Computed values

hybrid DFT (HSE06) gives the point defect Y_{Ga}⁰ (site 2 of 2) in YSc₂GaN₄ (yttrium scandium gallium nitride) (R3m, No. 160) (48-atom cell) an average nearest-neighbor outward relaxation at the defect site of 0.122 Å and a maximum change in position of a host atom of 0.134 Å.

rVV10 predicts that SrCuO2 (Cmcm) has a N(E) within ~0.4 eV of EF of 0.183 states/eV per atom.

SevenNet-l3i5 (machine-learned potential) predicts that In₂Te (indium telluride) (P3̄m1, No. 164) (remark: doubtful: it relaxed to a cell whose proportions differ from the given one's by over 8%) has a volume of 33.2 Å3/atom.

DFT (r2SCAN) predicts that MgCd2SSe2 (Cmc21) has a formation energy from the elements of -1.04 eV/atom.

DFT (PBEsol) gives the (1 0 0) facet of Ag₈As (silver arsenide) (I4/mmm, No. 139) (8.7 Å film) a vacuum work function of 4.43 eV.

hybrid DFT (HSE06) predicts that the (101̄0) facet of LiAuH₂ (lithium gold hydride) (R3̄m, No. 166) (9.1 Å film) has a surface energy γ of 0.48 J/m².

MVS predicts that a thin film exposing the (001) face of CoCr₂Te₄ (cobalt chromium telluride) (about 12 Å thick (on the ordered crystal's own axes)) has a N(E) within ~0.2 eV of EF of 0.473 states/eV per atom, a spin polarization near EF of 44.38 % and a largest on-site spin moment of 3.678 μB.

vdW-DF gives Ba₂Nb₁₃AgO₁₈ (barium niobium silver oxide) (Fmm2, No. 42) a N(E) within ~0.4 eV of EF of 0.330 states/eV per atom.

optPBE-vdW gives a neutral Ba vacancy in BaPd3Ga2 (P6/mmm) (36-atom cell, from the pure elements) (remark: doubtful: it includes the strain energy of another functional's geometry) a formation energy of 1.98 eV.

PET-OMat-S (machine-learned potential) predicts that the Ru-Cu-Al compound Ru₃CuAl₂ (P3̄m1, No. 164) has a formation energy from the elements of -0.27 eV/atom.

vdW-DF2 gives Fe5CoPt4 (Pmmm) a N(E) within ~0.2 eV of EF of 0.889 states/eV per atom, a spin polarization near EF of -25.08 % and a largest on-site spin moment of 2.713 μB.

TASK predicts that Mg4Pb4S7Se (C2/m) has a calculated maximum gap around the Fermi energy of 1.522 eV and a calculated energy of the lowest unoccupied state relative to the highest occupied state of 1.522 eV.

DFT (r2SCAN) predicts that the V-Rh-Pt compound V₅RhPt₄ (P4/mmm, No. 123) has a formation energy from the elements of -0.57 eV/atom.

DFT (PBEsol) gives the (101̄0) facet of Mn₂Rh₃Sb (manganese rhodium antimonide) (P3̄m1, No. 164) (15.0 Å film) a mean NN distance of 2.552 Å, a film thickness t from the outermost nuclear positions of 13.63 Å and a smallest interatomic separation of 2.405 Å.

HISS gives MgZrO₃ (magnesium zirconium oxide) (R3̄, No. 148) a calculated bandgap of 7.17 eV.

HISS gives the (0001) facet of Ti-Ta-Mo compound Ti₆Ta₂Mo (P3̄, No. 147) (11.2 Å film) a vacuum work function of 3.44 eV.